Relaxed structures from a DFT study of the reaction CoCp2 → Co(C5H5)* + C5H5* (dissociative adsorption) on bare Ir(111)

They can include metastable forms and reference structures, such as a clean host or a free molecule. Learned potentials proposed many of the starting structures, and made any amorphous part.

A slab (C10CoH10Ir64, net moment 1.1 μB), relaxed in r2SCAN+rVV10 with the first 32 atoms held:
85
Lattice="10.8437 0 0 -5.4218 9.3909 0 0 0 25" pbc="T T F"
Ir 0 1.565 6
Ir 2.711 1.565 6
Ir 5.422 1.565 6
Ir 8.133 1.565 6
Ir -1.355 3.913 6
Ir 1.355 3.913 6
Ir 4.066 3.913 6
Ir 6.777 3.913 6
Ir -2.711 6.261 6
Ir 0 6.261 6
Ir 2.711 6.261 6
Ir 5.422 6.261 6
Ir -4.066 8.608 6
Ir -1.355 8.608 6
Ir 1.355 8.608 6
Ir 4.066 8.608 6
Ir 1.355 0.783 8.213
Ir 4.066 0.783 8.213
Ir 6.777 0.783 8.213
Ir 9.488 0.783 8.213
Ir 0 3.13 8.213
Ir 2.711 3.13 8.213
Ir 5.422 3.13 8.213
Ir 8.133 3.13 8.213
Ir -1.356 5.478 8.213
Ir 1.355 5.478 8.213
Ir 4.066 5.478 8.213
Ir 6.777 5.478 8.213
Ir -2.711 7.826 8.213
Ir 0 7.826 8.213
Ir 2.711 7.826 8.213
Ir 5.422 7.826 8.213
Ir 0.005 0.004 10.426
Ir 5.418 0.003 10.387
Ir 8.145 0.002 10.397
Ir -1.352 2.343 10.393
Ir 1.348 2.336 10.414
Ir 4.04 2.347 10.415
Ir 6.774 2.347 10.382
Ir -2.711 4.698 10.384
Ir 0.005 4.689 10.395
Ir 2.702 4.696 10.406
Ir 5.403 4.705 10.409
Ir -1.361 7.049 10.386
Ir 1.356 7.046 10.385
Ir -4.068 7.06 10.394
Ir 4.07 7.061 10.397
Ir -2.728 9.381 10.401
Ir 5.431 6.248 12.542
Ir -0.042 1.598 12.629
Ir 2.734 1.561 12.585
Ir 5.438 1.562 12.566
Ir 8.096 1.587 12.551
Ir -1.369 3.936 12.563
Ir 1.348 3.926 12.625
Ir 4.064 3.914 12.606
Ir 6.783 3.915 12.562
Ir -2.692 6.247 12.561
Ir 0.007 6.257 12.565
Ir 2.7 6.287 12.561
Ir -1.324 8.601 12.556
Ir 1.352 8.606 12.565
Ir 4.044 8.634 12.665
Ir -4.019 8.588 12.752
C 4.685 9.073 14.644
C -0.236 1.117 14.671
Co 2.336 2.696 14.712
C 5.917 8.251 14.726
H 4.619 4.799 14.774
C -3.774 9.089 14.858
H 5.892 7.209 15.034
C 1.182 1.087 15.192
H -0.898 1.831 15.157
H -2.831 8.717 15.241
C 3.919 4.152 15.291
H 3.863 8.814 15.315
H 2.11 5.46 15.52
H 5.121 2.306 15.636
C 4.229 2.878 15.842
C 2.621 4.542 15.771
H 1.153 1.177 16.286
C 2.158 3.53 16.633
C 3.15 2.494 16.659
H 3.083 1.565 17.204
H 1.215 3.524 17.158

A slab (C10CoH10Ir64, net moment 1.7 μB), relaxed in r2SCAN+rVV10 with the first 32 atoms held:
85
Lattice="10.8437 0 0 -5.4218 9.3909 0 0 0 25" pbc="T T F"
Ir 0 1.565 6
Ir 2.711 1.565 6
Ir 5.422 1.565 6
Ir 8.133 1.565 6
Ir -1.355 3.913 6
Ir 1.355 3.913 6
Ir 4.066 3.913 6
Ir 6.777 3.913 6
Ir -2.711 6.261 6
Ir 0 6.261 6
Ir 2.711 6.261 6
Ir 5.422 6.261 6
Ir -4.066 8.608 6
Ir -1.355 8.608 6
Ir 1.355 8.608 6
Ir 4.066 8.608 6
Ir 1.355 0.783 8.213
Ir 4.066 0.783 8.213
Ir 6.777 0.783 8.213
Ir 9.488 0.783 8.213
Ir 0 3.13 8.213
Ir 2.711 3.13 8.213
Ir 5.422 3.13 8.213
Ir 8.133 3.13 8.213
Ir -1.356 5.478 8.213
Ir 1.355 5.478 8.213
Ir 4.066 5.478 8.213
Ir 6.777 5.478 8.213
Ir -2.711 7.826 8.213
Ir 0 7.826 8.213
Ir 2.711 7.826 8.213
Ir 5.422 7.826 8.213
Ir 0.001 0.011 10.393
Ir 2.707 0.004 10.383
Ir -1.348 2.354 10.397
Ir 1.345 2.379 10.429
Ir 4.054 2.354 10.383
Ir 6.779 2.35 10.386
Ir -2.7 4.691 10.394
Ir 0.005 4.699 10.424
Ir 2.697 4.705 10.411
Ir 5.419 4.695 10.384
Ir -4.064 7.046 10.386
Ir -1.344 7.036 10.398
Ir 1.351 7.023 10.406
Ir 4.047 7.042 10.412
Ir 0.001 9.383 10.383
Ir 2.714 9.386 10.384
Ir 4.114 3.887 12.544
Ir 1.342 8.638 12.544
Ir 0.008 1.543 12.63
Ir 2.714 1.536 12.561
Ir 8.091 1.538 12.563
Ir 5.415 1.557 12.556
Ir -1.392 3.893 12.613
Ir 6.77 3.92 12.558
Ir -2.707 6.259 12.563
Ir -0.013 6.267 12.634
Ir 5.46 6.266 12.555
Ir -4.054 8.603 12.567
Ir -1.359 8.612 12.561
Ir 4.091 8.612 12.556
Ir 2.771 6.296 12.732
Ir 1.393 3.89 12.769
Co 9.283 2.201 14.519
C 0.572 6.024 14.667
C 1.937 6.617 14.731
C 2.204 4.278 14.788
C 0.808 4.559 14.766
C 2.92 5.579 14.77
H 2.113 7.618 15.103
H 2.642 3.385 15.215
H 0.063 3.898 15.173
H 3.914 5.692 15.185
H -0.202 6.46 15.297
H 7.193 0.469 15.493
C 7.974 1.129 15.84
H 6.931 3.101 15.857
C 7.829 2.529 16.042
H 4.348 9.195 16.009
C 9.326 0.783 16.114
C -0.832 1.966 16.497
C 9.081 3.047 16.46
H -1.561 4.08 16.702
H 0.214 2.028 16.757

A slab (C10CoH10Ir64), relaxed in r2SCAN+rVV10 with the first 32 atoms held:
85
Lattice="10.8437 0 0 -5.4218 9.3909 0 0 0 25" pbc="T T F"
Ir 0 1.565 6
Ir 2.711 1.565 6
Ir 5.422 1.565 6
Ir 8.133 1.565 6
Ir -1.356 3.913 6
Ir 1.356 3.913 6
Ir 4.066 3.913 6
Ir 6.777 3.913 6
Ir -2.711 6.261 6
Ir 0 6.261 6
Ir 2.711 6.261 6
Ir 5.422 6.261 6
Ir -4.066 8.608 6
Ir -1.356 8.608 6
Ir 1.356 8.608 6
Ir 4.066 8.608 6
Ir 1.356 0.783 8.214
Ir 4.066 0.783 8.214
Ir 6.777 0.783 8.214
Ir 9.488 0.783 8.214
Ir 0 3.13 8.214
Ir 2.711 3.13 8.214
Ir 5.422 3.13 8.214
Ir 8.133 3.13 8.214
Ir -1.356 5.478 8.214
Ir 1.356 5.478 8.214
Ir 4.066 5.478 8.214
Ir 6.777 5.478 8.214
Ir -2.711 7.826 8.214
Ir 0 7.826 8.214
Ir 2.711 7.826 8.214
Ir 5.422 7.826 8.214
Ir -0.002 0.002 10.394
Ir 2.708 0.002 10.395
Ir 5.419 0.002 10.395
Ir 8.13 0.002 10.395
Ir -1.357 2.35 10.395
Ir 1.354 2.348 10.394
Ir 4.063 2.349 10.395
Ir 6.775 2.35 10.393
Ir -0.002 4.696 10.394
Ir 2.708 4.696 10.395
Ir 5.42 4.698 10.392
Ir 8.129 4.698 10.392
Ir -1.359 7.045 10.393
Ir 1.353 7.045 10.395
Ir 4.064 7.045 10.394
Ir 6.775 7.043 10.392
Ir -0.008 1.562 12.571
Ir 2.72 1.561 12.574
Ir 5.426 1.565 12.573
Ir 8.13 1.565 12.573
Ir -1.359 3.916 12.569
Ir 1.355 3.921 12.571
Ir 4.071 3.916 12.569
Ir 6.778 3.913 12.573
Ir -2.71 6.261 12.573
Ir -0.001 6.263 12.573
Ir 2.712 6.263 12.573
Ir 5.422 6.26 12.573
Ir -4.066 8.603 12.569
Ir -1.352 8.605 12.573
Ir 1.356 8.608 12.574
Ir 4.065 8.606 12.573
C 1.257 1.051 15.575
H 3.484 1.283 15.577
C 2.506 1.74 15.556
H -0.846 1.817 15.609
C 0.214 2.022 15.579
C 2.233 3.141 15.596
C 0.818 3.316 15.601
H 2.969 3.93 15.616
H 0.295 4.26 15.636
H -4.297 9.37 15.573
Co 1.413 2.234 17.228
H 3.465 1.169 18.802
H -0.839 1.86 18.84
H 3.048 3.83 18.835
H -4.359 9.343 18.799
C 1.234 1.016 18.852
C 2.505 1.661 18.855
C 0.227 2.026 18.875
C 2.285 3.069 18.871
C 0.876 3.294 18.885
H 0.388 4.256 18.861

A slab (C10CoH10Ir64, net moment 1.3 μB), relaxed in r2SCAN+rVV10 with the first 32 atoms held:
85
Lattice="10.8437 0 0 -5.4218 9.3909 0 0 0 25" pbc="T T F"
Ir 0 1.565 6
Ir 2.711 1.565 6
Ir 5.422 1.565 6
Ir 8.133 1.565 6
Ir -1.355 3.913 6
Ir 1.355 3.913 6
Ir 4.066 3.913 6
Ir 6.777 3.913 6
Ir -2.711 6.261 6
Ir 0 6.261 6
Ir 2.711 6.261 6
Ir 5.422 6.261 6
Ir -4.066 8.608 6
Ir -1.355 8.608 6
Ir 1.355 8.608 6
Ir 4.066 8.608 6
Ir 1.355 0.783 8.213
Ir 4.066 0.783 8.213
Ir 6.777 0.783 8.213
Ir 9.488 0.783 8.213
Ir 0 3.13 8.213
Ir 2.711 3.13 8.213
Ir 5.422 3.13 8.213
Ir 8.133 3.13 8.213
Ir -1.356 5.478 8.213
Ir 1.355 5.478 8.213
Ir 4.066 5.478 8.213
Ir 6.777 5.478 8.213
Ir -2.711 7.826 8.213
Ir 0 7.826 8.213
Ir 2.711 7.826 8.213
Ir 5.422 7.826 8.213
Ir 2.709 0.001 10.419
Ir -1.346 2.344 10.389
Ir 1.364 2.335 10.396
Ir 4.044 2.342 10.412
Ir 6.761 2.344 10.383
Ir -2.713 4.71 10.386
Ir 0.005 4.7 10.4
Ir 2.703 4.693 10.398
Ir 5.414 4.696 10.39
Ir 1.348 7.041 10.397
Ir -4.07 7.065 10.409
Ir -1.366 7.059 10.394
Ir 4.071 7.05 10.378
Ir -5.405 9.387 10.401
Ir -0.016 9.388 10.401
Ir 2.707 9.388 10.39
Ir -0.031 1.589 12.537
Ir 5.458 1.588 12.55
Ir -2.709 6.22 12.545
Ir 8.134 1.568 12.565
Ir -1.376 3.902 12.568
Ir 1.346 3.929 12.601
Ir 4.084 3.928 12.571
Ir 6.783 3.911 12.565
Ir 5.398 6.249 12.56
Ir -0.002 6.253 12.605
Ir 2.724 6.271 12.609
Ir -1.328 8.593 12.628
Ir 1.37 8.623 12.567
Ir 4.044 8.596 12.555
Ir 2.719 1.591 12.749
Ir -4.087 8.581 12.754
Co 1.373 5.513 14.508
C 3.393 0.96 14.747
C -3.204 8.3 14.747
C -1.829 8.874 14.667
C 1.994 1.254 14.786
C -4.167 9.357 14.789
H 4.164 1.617 15.132
H -3.386 7.303 15.131
H 1.567 2.159 15.194
H -5.158 9.27 15.214
H -1.059 8.436 15.298
H 1.27 7.907 16.007
H 3.534 6.467 16.086
C 1.33 6.836 16.137
C 0.232 5.935 16.224
C 2.533 6.076 16.173
H -0.815 6.195 16.193
H 2.867 3.872 16.289
C 0.757 4.613 16.309
C 2.175 4.701 16.276
H 0.17 3.708 16.354

A slab (C10CoH10Ir64, net moment 1.3 μB), relaxed in r2SCAN+rVV10 with the first 32 atoms held:
85
Lattice="10.8437 0 0 -5.4218 9.3909 0 0 0 25" pbc="T T F"
Ir 0 1.565 6
Ir 2.711 1.565 6
Ir 5.422 1.565 6
Ir 8.133 1.565 6
Ir -1.355 3.913 6
Ir 1.355 3.913 6
Ir 4.066 3.913 6
Ir 6.777 3.913 6
Ir -2.711 6.261 6
Ir 0 6.261 6
Ir 2.711 6.261 6
Ir 5.422 6.261 6
Ir -4.066 8.608 6
Ir -1.355 8.608 6
Ir 1.355 8.608 6
Ir 4.066 8.608 6
Ir 1.355 0.783 8.213
Ir 4.066 0.783 8.213
Ir 6.777 0.783 8.213
Ir 9.488 0.783 8.213
Ir 0 3.13 8.213
Ir 2.711 3.13 8.213
Ir 5.422 3.13 8.213
Ir 8.133 3.13 8.213
Ir -1.356 5.478 8.213
Ir 1.355 5.478 8.213
Ir 4.066 5.478 8.213
Ir 6.777 5.478 8.213
Ir -2.711 7.826 8.213
Ir 0 7.826 8.213
Ir 2.711 7.826 8.213
Ir 5.422 7.826 8.213
Ir 0.001 0.014 10.398
Ir 2.709 0.021 10.412
Ir 5.415 0.005 10.386
Ir 8.133 0.003 10.387
Ir -1.346 2.348 10.397
Ir 1.354 2.349 10.415
Ir 4.048 2.343 10.403
Ir 6.775 2.348 10.386
Ir -2.706 4.694 10.38
Ir 0.014 4.689 10.411
Ir 2.694 4.686 10.403
Ir 5.41 4.693 10.385
Ir -1.357 7.046 10.386
Ir 1.353 7.04 10.386
Ir 4.063 7.045 10.387
Ir -4.068 7.055 10.381
Ir -1.393 3.933 12.546
Ir 4.107 3.936 12.537
Ir -4.068 8.566 12.547
Ir -0.023 1.553 12.619
Ir 5.45 1.554 12.559
Ir 8.12 1.562 12.564
Ir 6.78 3.917 12.563
Ir -2.715 6.258 12.563
Ir -0.004 6.284 12.565
Ir 2.715 6.289 12.559
Ir 5.427 6.261 12.563
Ir -1.336 8.594 12.565
Ir 1.358 8.609 12.569
Ir 4.056 8.599 12.565
Ir 2.736 1.542 12.733
Ir 1.347 3.944 12.727
C 0.475 1.834 14.698
C 1.857 1.264 14.806
C 2.842 2.353 14.82
C 0.663 3.316 14.81
C 2.095 3.634 14.823
H 2.057 0.246 15.112
H -0.124 3.995 15.105
H -0.336 1.361 15.249
H 3.865 2.268 15.157
H 2.528 4.567 15.155
Co 1.578 2.479 16.527
H 0.68 0.387 18.22
H 3.306 0.97 18.185
C 1.107 1.378 18.23
C 2.5 1.689 18.219
C 0.388 2.606 18.231
H -0.685 2.717 18.22
C 2.646 3.104 18.23
H 3.577 3.65 18.214
C 1.34 3.67 18.218
H 1.107 4.723 18.185

A slab (C10CoH10Ir64), relaxed in r2SCAN+rVV10 with the first 32 atoms held:
85
Lattice="10.8437 0 0 -5.4218 9.3909 0 0 0 25" pbc="T T F"
Ir 0 1.565 6
Ir 2.711 1.565 6
Ir 5.422 1.565 6
Ir 8.133 1.565 6
Ir -1.355 3.913 6
Ir 1.355 3.913 6
Ir 4.066 3.913 6
Ir 6.777 3.913 6
Ir -2.711 6.261 6
Ir 0 6.261 6
Ir 2.711 6.261 6
Ir 5.422 6.261 6
Ir -4.066 8.608 6
Ir -1.355 8.608 6
Ir 1.355 8.608 6
Ir 4.066 8.608 6
Ir 1.355 0.783 8.213
Ir 4.066 0.783 8.213
Ir 6.777 0.783 8.213
Ir 9.488 0.783 8.213
Ir 0 3.13 8.213
Ir 2.711 3.13 8.213
Ir 5.422 3.13 8.213
Ir 8.133 3.13 8.213
Ir -1.356 5.478 8.213
Ir 1.355 5.478 8.213
Ir 4.066 5.478 8.213
Ir 6.777 5.478 8.213
Ir -2.711 7.826 8.213
Ir 0 7.826 8.213
Ir 2.711 7.826 8.213
Ir 5.422 7.826 8.213
Ir -0.002 0.002 10.394
Ir 2.707 0.002 10.394
Ir 5.419 0.002 10.394
Ir 8.13 0.002 10.394
Ir -1.357 2.35 10.393
Ir 4.063 2.35 10.393
Ir 6.775 2.349 10.393
Ir 1.353 2.35 10.394
Ir -0.002 4.696 10.395
Ir 2.708 4.696 10.395
Ir 5.42 4.698 10.392
Ir 8.129 4.698 10.391
Ir -1.359 7.044 10.392
Ir 1.353 7.044 10.394
Ir 4.064 7.044 10.393
Ir 6.775 7.043 10.392
Ir -0.007 1.558 12.569
Ir 2.718 1.558 12.57
Ir 5.425 1.564 12.572
Ir 8.131 1.564 12.572
Ir -1.361 3.913 12.568
Ir 1.356 3.919 12.579
Ir 4.074 3.913 12.568
Ir 6.778 3.912 12.572
Ir -2.71 6.26 12.572
Ir -0.002 6.266 12.571
Ir 2.713 6.266 12.572
Ir 5.422 6.26 12.573
Ir -4.066 8.605 12.571
Ir -1.354 8.606 12.572
Ir 1.356 8.608 12.574
Ir 4.066 8.606 12.573
C 1.355 3.771 15.423
H 1.343 4.85 15.382
C 2.518 2.949 15.55
H -0.817 3.248 15.542
H 3.54 3.297 15.532
C 0.213 2.924 15.556
C 0.667 1.58 15.694
C 2.094 1.596 15.689
H 0.042 0.707 15.801
H 2.739 0.738 15.793
Co 1.371 2.736 17.224
H 2.656 4.831 18.538
H -0.034 4.744 18.552
C 0.628 3.908 18.718
C 2.051 3.954 18.711
H -0.781 2.183 18.921
H 3.572 2.324 18.899
C 0.233 2.55 18.909
C 2.536 2.625 18.898
C 1.412 1.759 19.026
H 1.447 0.687 19.143

A slab (C10CoH10Ir64, net moment 0.6 μB), relaxed in r2SCAN+rVV10 with the first 32 atoms held:
85
Lattice="10.8437 0 0 -5.4218 9.3909 0 0 0 25" pbc="T T F"
Ir 0 1.565 6
Ir 2.711 1.565 6
Ir 5.422 1.565 6
Ir 8.133 1.565 6
Ir -1.355 3.913 6
Ir 1.355 3.913 6
Ir 4.066 3.913 6
Ir 6.777 3.913 6
Ir -2.711 6.261 6
Ir 0 6.261 6
Ir 2.711 6.261 6
Ir 5.422 6.261 6
Ir -4.066 8.608 6
Ir -1.355 8.608 6
Ir 1.355 8.608 6
Ir 4.066 8.608 6
Ir 1.355 0.783 8.213
Ir 4.066 0.783 8.213
Ir 6.777 0.783 8.213
Ir 9.488 0.783 8.213
Ir 0 3.13 8.213
Ir 2.711 3.13 8.213
Ir 5.422 3.13 8.213
Ir 8.133 3.13 8.213
Ir -1.356 5.478 8.213
Ir 1.355 5.478 8.213
Ir 4.066 5.478 8.213
Ir 6.777 5.478 8.213
Ir -2.711 7.826 8.213
Ir 0 7.826 8.213
Ir 2.711 7.826 8.213
Ir 5.422 7.826 8.213
Ir 0 0.005 10.39
Ir 2.707 0.006 10.392
Ir 5.416 0.006 10.389
Ir 8.13 0.004 10.39
Ir -1.356 2.353 10.391
Ir 1.358 2.363 10.403
Ir 4.058 2.362 10.403
Ir 6.771 2.353 10.391
Ir 0.007 4.693 10.404
Ir 2.709 4.693 10.411
Ir 5.41 4.694 10.405
Ir 8.129 4.697 10.391
Ir -1.358 7.038 10.385
Ir 1.351 7.041 10.387
Ir 4.065 7.041 10.387
Ir 6.775 7.039 10.386
Ir 2.71 6.305 12.55
Ir 2.711 1.52 12.559
Ir -0.017 1.556 12.562
Ir 5.438 1.555 12.563
Ir 8.133 1.565 12.57
Ir -1.363 3.91 12.569
Ir 6.785 3.91 12.57
Ir -2.71 6.259 12.569
Ir -0.003 6.27 12.565
Ir 5.426 6.271 12.565
Ir -4.069 8.597 12.567
Ir -1.353 8.597 12.566
Ir 1.35 8.612 12.568
Ir 4.071 8.611 12.569
Ir 1.357 3.912 12.657
Ir 4.065 3.913 12.658
C 1.958 3.965 14.803
C 3.47 3.973 14.802
H 1.422 4.862 15.104
H 3.995 4.875 15.103
C 1.567 2.67 15.375
C 3.872 2.683 15.381
C 2.724 1.845 15.508
H 0.545 2.333 15.476
H 4.898 2.359 15.488
H 2.73 0.795 15.764
Co 2.711 3.308 16.874
H 2.807 5.918 17.933
C 2.759 4.878 18.22
H 4.914 4.294 18.33
H 0.56 4.477 18.268
C 3.875 4.017 18.419
C 1.569 4.114 18.386
C 3.375 2.715 18.716
C 1.95 2.775 18.697
H 3.97 1.831 18.89
H 1.279 1.944 18.853

A slab (C10CoH10Ir64), relaxed in r2SCAN+rVV10 with the first 32 atoms held:
85
Lattice="10.8437 0 0 -5.4218 9.3909 0 0 0 25" pbc="T T F"
Ir 0 1.565 6
Ir 2.711 1.565 6
Ir 5.422 1.565 6
Ir 8.133 1.565 6
Ir -1.356 3.913 6
Ir 1.356 3.913 6
Ir 4.066 3.913 6
Ir 6.777 3.913 6
Ir -2.711 6.261 6
Ir 0 6.261 6
Ir 2.711 6.261 6
Ir 5.422 6.261 6
Ir -4.066 8.608 6
Ir -1.356 8.608 6
Ir 1.356 8.608 6
Ir 4.066 8.608 6
Ir 1.356 0.783 8.214
Ir 4.066 0.783 8.214
Ir 6.777 0.783 8.214
Ir 9.488 0.783 8.214
Ir 0 3.13 8.214
Ir 2.711 3.13 8.214
Ir 5.422 3.13 8.214
Ir 8.133 3.13 8.214
Ir -1.356 5.478 8.214
Ir 1.356 5.478 8.214
Ir 4.066 5.478 8.214
Ir 6.777 5.478 8.214
Ir -2.711 7.826 8.214
Ir 0 7.826 8.214
Ir 2.711 7.826 8.214
Ir 5.422 7.826 8.214
Ir -0.002 0.002 10.394
Ir 2.708 0.002 10.395
Ir 5.419 0.002 10.395
Ir 8.13 0.002 10.395
Ir -1.357 2.35 10.394
Ir 1.354 2.349 10.394
Ir 4.063 2.349 10.395
Ir 6.775 2.35 10.393
Ir -0.002 4.696 10.394
Ir 2.708 4.696 10.394
Ir 5.42 4.698 10.392
Ir 8.129 4.698 10.392
Ir -1.359 7.045 10.393
Ir 1.353 7.044 10.395
Ir 4.064 7.045 10.394
Ir 6.774 7.043 10.392
Ir -0.008 1.562 12.571
Ir 2.719 1.56 12.574
Ir 5.426 1.564 12.573
Ir 8.13 1.565 12.573
Ir -1.359 3.915 12.569
Ir 1.354 3.921 12.571
Ir 4.071 3.915 12.569
Ir 6.777 3.913 12.573
Ir -2.711 6.261 12.573
Ir -0.001 6.263 12.573
Ir 2.712 6.263 12.573
Ir 5.422 6.26 12.573
Ir -4.066 8.603 12.569
Ir -1.352 8.605 12.573
Ir 1.356 8.608 12.574
Ir 4.065 8.606 12.573
H 0.993 0.047 15.59
C 1.201 1.107 15.583
H 3.439 1.18 15.576
C 2.496 1.705 15.556
H -0.842 2.02 15.621
C 0.229 2.149 15.589
C 2.322 3.121 15.589
C 0.924 3.397 15.594
H 3.113 3.857 15.598
H 0.469 4.376 15.626
Co 1.447 2.285 17.229
H 1.022 0.027 18.817
H 3.465 1.16 18.805
H -0.811 2 18.85
H 3.141 3.834 18.822
C 1.23 1.085 18.862
C 2.523 1.684 18.856
C 0.259 2.13 18.881
C 2.352 3.1 18.864
C 0.952 3.375 18.881
H 0.498 4.353 18.853

A slab (C10CoH10Ir64, net moment 1.3 μB), relaxed in r2SCAN+rVV10 with the first 32 atoms held:
85
Lattice="10.8437 0 0 -5.4218 9.3909 0 0 0 25" pbc="T T F"
Ir 0 1.565 6
Ir 2.711 1.565 6
Ir 5.422 1.565 6
Ir 8.133 1.565 6
Ir -1.355 3.913 6
Ir 1.355 3.913 6
Ir 4.066 3.913 6
Ir 6.777 3.913 6
Ir -2.711 6.261 6
Ir 0 6.261 6
Ir 2.711 6.261 6
Ir 5.422 6.261 6
Ir -4.066 8.608 6
Ir -1.355 8.608 6
Ir 1.355 8.608 6
Ir 4.066 8.608 6
Ir 1.355 0.783 8.213
Ir 4.066 0.783 8.213
Ir 6.777 0.783 8.213
Ir 9.488 0.783 8.213
Ir 0 3.13 8.213
Ir 2.711 3.13 8.213
Ir 5.422 3.13 8.213
Ir 8.133 3.13 8.213
Ir -1.356 5.478 8.213
Ir 1.355 5.478 8.213
Ir 4.066 5.478 8.213
Ir 6.777 5.478 8.213
Ir -2.711 7.826 8.213
Ir 0 7.826 8.213
Ir 2.711 7.826 8.213
Ir 5.422 7.826 8.213
Ir 0.012 0 10.397
Ir 2.709 0.002 10.42
Ir -1.346 2.346 10.385
Ir 1.369 2.338 10.404
Ir 4.048 2.339 10.404
Ir 6.762 2.343 10.387
Ir -2.711 4.71 10.386
Ir 0.005 4.701 10.401
Ir 2.704 4.693 10.396
Ir 5.414 4.695 10.39
Ir 1.347 7.043 10.397
Ir 4.069 7.047 10.38
Ir -4.064 7.059 10.398
Ir -1.361 7.065 10.402
Ir -0.019 9.384 10.404
Ir 2.704 9.389 10.389
Ir -0.031 1.592 12.544
Ir 5.459 1.588 12.542
Ir -2.705 6.222 12.543
Ir 8.137 1.569 12.565
Ir -1.376 3.901 12.57
Ir 1.348 3.925 12.609
Ir 4.084 3.93 12.564
Ir 6.782 3.914 12.565
Ir 0.008 6.248 12.607
Ir 2.728 6.271 12.605
Ir 5.408 6.253 12.561
Ir -4.098 8.592 12.632
Ir 1.379 8.617 12.564
Ir 4.054 8.601 12.559
Ir 2.703 1.589 12.747
Ir -1.337 8.586 12.746
Co 1.398 5.508 14.517
C 2.017 0.961 14.744
C -2.231 8.302 14.741
C -3.604 8.877 14.667
C 3.417 1.257 14.787
C -1.266 9.358 14.786
H 1.242 1.619 15.116
H -2.057 7.299 15.109
H 3.849 2.157 15.207
H -0.273 9.273 15.21
H -4.374 8.435 15.297
H 3.831 5.418 15.975
H 2.419 7.699 16
C 2.764 5.498 16.123
C 2.015 6.706 16.136
H 2.11 3.367 16.291
C 1.852 4.414 16.271
C 0.639 6.371 16.287
H -0.182 7.068 16.324
H -0.375 4.385 16.436
C 0.541 4.954 16.365

A slab (C10CoH10Ir64, net moment 1.3 μB), relaxed in r2SCAN+rVV10 with the first 32 atoms held:
85
Lattice="10.8437 0 0 -5.4218 9.3909 0 0 0 25" pbc="T T F"
Ir 0 1.565 6
Ir 2.711 1.565 6
Ir 5.422 1.565 6
Ir 8.133 1.565 6
Ir -1.355 3.913 6
Ir 1.355 3.913 6
Ir 4.066 3.913 6
Ir 6.777 3.913 6
Ir -2.711 6.261 6
Ir 0 6.261 6
Ir 2.711 6.261 6
Ir 5.422 6.261 6
Ir -4.066 8.608 6
Ir -1.355 8.608 6
Ir 1.355 8.608 6
Ir 4.066 8.608 6
Ir 1.355 0.783 8.213
Ir 4.066 0.783 8.213
Ir 6.777 0.783 8.213
Ir 9.488 0.783 8.213
Ir 0 3.13 8.213
Ir 2.711 3.13 8.213
Ir 5.422 3.13 8.213
Ir 8.133 3.13 8.213
Ir -1.356 5.478 8.213
Ir 1.355 5.478 8.213
Ir 4.066 5.478 8.213
Ir 6.777 5.478 8.213
Ir -2.711 7.826 8.213
Ir 0 7.826 8.213
Ir 2.711 7.826 8.213
Ir 5.422 7.826 8.213
Ir 0.013 0 10.397
Ir 2.709 0.002 10.42
Ir -1.346 2.346 10.386
Ir 1.369 2.339 10.404
Ir 4.048 2.339 10.404
Ir 6.762 2.342 10.387
Ir -2.711 4.71 10.386
Ir 0.005 4.701 10.401
Ir 2.704 4.694 10.397
Ir 5.414 4.695 10.39
Ir 1.347 7.044 10.397
Ir 4.069 7.048 10.38
Ir -4.064 7.059 10.398
Ir -1.361 7.065 10.401
Ir -0.019 9.384 10.404
Ir 2.704 9.389 10.39
Ir -0.031 1.591 12.544
Ir 5.459 1.587 12.542
Ir -2.705 6.222 12.544
Ir 8.137 1.568 12.565
Ir -1.376 3.9 12.571
Ir 1.35 3.927 12.611
Ir 4.085 3.929 12.563
Ir 6.783 3.914 12.565
Ir 0.006 6.248 12.604
Ir 2.728 6.269 12.606
Ir 5.408 6.253 12.56
Ir -4.097 8.59 12.632
Ir 1.379 8.617 12.565
Ir 4.054 8.601 12.559
Ir 2.702 1.589 12.747
Ir -1.336 8.586 12.747
Co 1.383 5.519 14.517
C 2.014 0.956 14.743
C -2.225 8.303 14.742
C -3.6 8.871 14.667
C 3.412 1.26 14.787
C -1.265 9.364 14.786
H 1.233 1.61 15.112
H -2.045 7.302 15.114
H 3.839 2.161 15.208
H -0.271 9.284 15.209
H -4.368 8.427 15.298
H 3.825 5.345 15.958
H 2.472 7.661 16.013
C 2.761 5.45 16.114
C 2.044 6.678 16.142
H 2.054 3.336 16.263
C 1.823 4.389 16.256
C 0.661 6.376 16.301
H -0.403 4.416 16.434
C 0.526 4.961 16.363
H -0.143 7.093 16.352
